First-principles data

an isolated Ta adatom on H-terminated Si(100)-(2×1) (one H per dimer atom) (including reactive configurations with the surface) was studied in r2SCAN+rVV10 (remark: this method missed its lab check; it reacts with the surface, and a lower structure may well be missing), where its energy gain on adsorption of an isolated atom, E(slab) + E(free atom) − E(adatom/slab) equals 4.92 eV.
Ti/Mo(110) (single adatom) (without surface reaction) was studied in GGA-PBEsol (remark: the same calculation in r2SCAN+rVV10 missed its lab check), where its energy gain on adsorption of an isolated atom, E(slab) + E(free atom) − E(adatom/slab) equals 5.64 eV.
Within r2SCAN+rVV10, an individual Mo adatom on the TiN(111) slab whose next-layer N sites are saturated with adsorbed NH (without surface reaction) (remark: this method missed its lab check; rests on an intact structure that is metastable against reacting with the surface; an idealized termination) is found to have an energy gain on adsorption of an isolated atom, E(slab) + E(free atom) − E(adatom/slab) of 2.57 eV.
a single Mo adatom on α-cristobalite SiO2(101) with 4.9 Cl per nm² (unreacted with the surface) was studied in GGA-PBEsol (remark: the same calculation in r2SCAN+rVV10 missed its lab check; rests on an intact structure that is metastable against reacting with the surface), where its energy gain on adsorption of an isolated atom, E(slab) + E(free atom) − E(adatom/slab) equals 0.11 eV.
Within GGA-PBEsol, a single In adatom on Ru(0001), with a full layer of H in fcc hollows (unreacted with the surface) (remark: the same calculation in r2SCAN+rVV10 missed its lab check) is found to have an energy gain on adsorption of an isolated atom, E(slab) + E(free atom) − E(adatom/slab) of 2.56 eV.
a single W adatom on Cu(111) (unreacted with the surface) was studied in RPBE (remark: the same calculation in r2SCAN+rVV10 missed its lab check), where its energy gain on adsorption of an isolated atom, E(slab) + E(free atom) − E(adatom/slab) equals 2.62 eV.
Within rev-vdW-DF2, a lone ruthenium adatom on monolayer MoS₂ (without surface reaction) (remark: the same calculation in r2SCAN+rVV10 missed its lab check) is found to have an energy gain on adsorption of an isolated atom, E(slab) + E(free atom) − E(adatom/slab) of 3.19 eV.
a single Co adatom on bare Ge(100), with buckled dimers (p(2×2)) (including any reaction with the surface) was studied in GGA-PBEsol (remark: the same calculation in r2SCAN+rVV10 missed its lab check; an atom lies within the surface; it reacts with the surface, and a lower structure may well be missing), where its energy gain on adsorption of an isolated atom, E(slab) + E(free atom) − E(adatom/slab) equals 4.77 eV.